{"formula": "SiC", "sg": "P6₃mc, #186", "case": "Ta replacing Si at the C-core Frank partial of vacancy type, 4H polytype, Burgers vector 1/4[0001], line along ⟨11-20⟩, fault plane (0001), lowest core structure found, one defect per 12.3 Å of line", "xc": "r²SCAN", "remark": "not checked against measurements", "core-site defect level (+1/0) above bulk Ev [eV]": 1.50, "core-site defect level (0/-1) above bulk Ev [eV]": 1.65, "charge transition level ε(+1/0) in the bulk, relative to the VBM [eV]": 2.18}
{"formula": "AlAs", "sg": "F4̄3m, #216", "case": "Be_Al at the As core of the perfect 60° dislocation, Burgers vector 1/2⟨110⟩, line along ⟨110⟩, glide plane (111), core structure: glide set, with a 5/7 ring and a single period, one defect per 16.1 Å of line", "xc": "HSE06 on r²SCAN geometries", "remark": "not checked against measurements; includes the potential of a charged line, which depends on the cell", "core-site defect level (+1/-1) above bulk Ev [eV]": 1.16}
{"formula": "GaSb", "sg": "F4̄3m, #216", "case": "Sb-site O at the 90° Ga-core Shockley partial, Burgers vector 1/6⟨112⟩, line along ⟨110⟩, glide plane (111), core structure: glide set, with the double-period reconstruction, one defect per 17.3 Å of line", "xc": "r²SCAN", "remark": "not checked against measurements", "charge transition level ε(+1/-1) in the bulk, relative to the VBM [eV]": 0.17}
{"formula": "GaAs", "sg": "F4̄3m, #216", "case": "Ga replacing As at the Ga-core 60-degree full dislocation, Burgers vector 1/2⟨110⟩, line along ⟨110⟩, glide plane (111), core structure: glide set, with a 5/7 ring and a single period, one defect per 16.0 Å of line", "xc": "HSE06 on r²SCAN geometries", "remark": "not checked against measurements; includes the potential of a charged line, which depends on the cell", "core-site defect level (0/-2) above bulk Ev [eV]": 0.58}
{"formula": "CdTe", "sg": "F4̄3m, #216", "case": "interstitial hydrogen at the 30° Shockley partial with an cadmium core, Burgers vector 1/6⟨112⟩, line along ⟨110⟩, glide plane (111), core structure: glide set, unreconstructed, one defect per 18.5 Å of line", "xc": "HSE06 on r²SCAN geometries", "remark": "not checked against measurements; includes the potential of a charged line, which depends on the cell", "core-site defect level (+1/-1) above bulk Ev [eV]": 0.45}